Calculations on V_Ba× (13-fold site) in orthorhombic Ba₇Al₄Ge₉ [Fmm2] (40-site supercell) with hybrid DFT (HSE06) yield a near-Fermi-level density of states (DOS, window half-width ≈ 0.4 eV) of 0.229 states/eV per atom.